NbZn2Sn [P4/mmm, no. 123]; optB88-vdW; V/N 17.3 Å³ per atom
zinc nitride fluoride [I4_1/amd, no. 141]; hybrid DFT (HSE06); calculated energy gap 1.63 eV; vs expt.: Zn2NF (phase not stated): band gap 2.8 eV